dication [Zr(C10H14N2O8)(H2O)2]²⁺ in water, dodecahedral, singlet, ligand bound by 2 amine N and 4 carboxyl O, protonated at carboxyl O ×2; ligand, in any protonation state: ethylenediaminetetraacetate | B3LYP-D4/C-PCM with no outer waters | bond distance d(O–H) for the H with the most positive atomic charge 0.980 angstrom | ZPE correction 824.7 kJ mol⁻¹ | coordination number of zirconium 8
[Ru(C10H12N2O8)(OH)]²⁻(aq), octahedral, doublet, ligand bound by 2 amine N and 3 carboxyl O; ligand, in any protonation state: ethylenediaminetetraacetate | B3LYP-D4/C-PCM with no outer waters | bond distance d(O–H) for the H with the most positive atomic charge 0.970 angstrom | ZPE correction 661.9 kJ mol⁻¹ | coordination number of ruthenium 6